Simulation summary

Within r2SCAN, interstitial Cr in TaC (space group Fm-3m) is found to have a QTAIM atomic charge q(Cr) of 0.74 e, a magnetic moment on the Cr atom of 0.85 μ_B, a relaxation volume ΔV_rel of 18.5 Å^3, a shortest Cr-C interatomic distance of 1.92 Å and a shortest Cr-Ta interatomic distance of 2.32 Å.
Interstitial Cr in Ta5N6 (space group P63/mcm) was studied in r2SCAN, where its QTAIM atomic charge q(Cr) equals 1.50 e, its magnetic moment on the Cr atom equals 2.77 μ_B, its relaxation volume ΔV_rel equals 4.2 Å^3 and its shortest Cr-N interatomic distance equals 2.11 Å.